Calculated properties

Within r2SCAN+U+rVV10, AgBr2FeO (P2_1/m) is found to have a magnetic moment per atom of 0.00 μB/atom.

Cr3Mn2Rh (P4/mmm) was studied in DFT-r2SCAN, where its magnetic moment per atom equals 0.83 μB/atom.

CoMgMnNi (F-43m) was studied in DFT-r2SCAN, where its magnetic moment per atom equals 1.18 μB/atom.

Rh5Be4Ge (R-3m) was studied in DFT-r2SCAN, where its magnetic moment per atom equals 0.00 μB/atom.

Within r2SCAN+rVV10, copper(I) antimonide (Fm-3m) is found to have a magnetic moment per atom of 0.00 μB/atom.

LiPd2F6 (C2/c) was studied in DFT-r2SCAN, where its magnetic moment per atom equals 0.00 μB/atom.

Within r2SCAN+rVV10, Bi4SnTe7 (P-3m1) is found to have a magnetic moment per atom of 0.00 μB/atom.

CuMnTe2Tl (Cc) was studied in DFT-r2SCAN, where its magnetic moment per atom equals 0.00 μB/atom.

SrTe3V (P6_3/mmc) was studied in DFT-PBE, where its magnetic moment per atom equals 0.24 μB/atom.

calcium perrhenate (I-4) was studied in DFT-r2SCAN, where its magnetic moment per atom equals 0.00 μB/atom.

InRb2Tl2 (P1) was studied in r2SCAN+rVV10, where its magnetic moment per atom equals 0.00 μB/atom.

ordered Mg1.5Zn1.5Sb2 (P3m1) was studied in DFT-r2SCAN, where its magnetic moment per atom equals 0.00 μB/atom.